DFT results

vdW-DF2 predicts that NMe3 adsorbed on Ru(0001), with a full layer of H in fcc hollows (not dissociated, surface concentration 0.99E14 cm-2) (remark: not checked against measurements) has a binding energy to the surface (negative if bound) of -0.53 eV. r2SCAN+rVV10 gives EtSH adsorbed on Si(100)-(2×1), with one NH2 and one H on each dimer, and every NH2 on the same side of the row (not dissociated, surface concentration 0.85E14 cm-2) (remark: not checked against measurements) a binding energy to the surface (negative if bound) of -0.40 eV. ωB97M-V//r2SCAN+rVV10 predicts that HI adsorbed on amorphous SiO2 with 4.1 OH per nm² (coverage 0.69 per nm², intact) (remark: the same calculation in r2SCAN+rVV10 missed its lab check; one small patch, and a learned potential made the glass; the surface is metastable, as it has a lower form) has a binding energy to the surface (negative if bound) of -0.39 eV. rev-vdW-DF2//r2SCAN+rVV10 predicts that CH3I adsorbate on a hydroxylated α-Al2O3(0001) surface with a bridging OH coverage of 15.3 per nm² (not dissociated, surface concentration 0.73E14 cm-2) (remark: not checked against measurements) has a binding energy to the surface (negative if bound) of -0.41 eV. rev-vdW-DF2 gives (1,3-cyclohexadiene)(methylcyclopentadienyl)iridium adsorbed on bare Cu(111) (not dissociated, surface concentration 0.67E14 cm-2) (remark: the same calculation in r2SCAN+rVV10 missed its lab check) a binding energy to the surface (negative if bound) of -0.70 eV. vdW-DF2 gives acetone adsorbed on TiN(111), with a full layer of NH in the places of the next N (coverage 1.08 per nm², intact) (remark: not checked against measurements; an idealized termination) a binding energy to the surface (negative if bound) of -0.38 eV. ωB97M-V//r2SCAN+rVV10 gives H2S adsorbed on Ge(111), with one Cl on each top Ge atom (coverage 0.80 per nm², intact) (remark: not checked against measurements) a binding energy to the surface (negative if bound) of -0.15 eV. RPBE-D3//r2SCAN+rVV10 predicts that HexSH adsorbed on β-Si3N4(0001) with 6.0 NH2 and 6.0 NH per nm² (not dissociated, surface concentration 0.67E14 cm-2) (remark: not checked against measurements) has a binding energy to the surface (negative if bound) of -0.65 eV.